{"formula": "LiMnPaSe4", "sg": "Imma, no. 74", "xc": "hybrid DFT (HSE06)", "theoretical smallest direct gap [eV]": 1.75, "bandgap calculated with spin–orbit coupling (SOC) [eV]": 1.58}
{"formula": "InTe2Se", "sg": "P21/m, no. 11", "xc": "r2SCAN+rVV10", "mean Bader atomic volume of indium [Å³]": 21.2, "mean Bader atomic volume of tellurium [Å³]": 33.8, "mean Bader atomic volume of selenium [Å³]": 30.1}
{"formula": "Ni3AlB", "sg": "P63/mmc, no. 194", "xc": "DFT (r2SCAN)", "first-neighbor distance r(Ni–B) [Å]": 1.98, "first-neighbor distance r(Ni–Al) [Å]": 2.48}
{"formula": "Sr2Au3Ga", "sg": "Fmmm, no. 69", "xc": "DFT (r2SCAN)", "Im ε_inter at ħω = 0.5 eV": 58, "Im ε_inter at ħω = 0.75 eV": 27, "Im ε_inter at ħω = 1 eV": 19, "Im ε_inter at ħω = 1.25 eV": 12, "Im ε_inter at ħω = 1.5 eV": 13, "Im ε_inter at ħω = 2 eV": 13}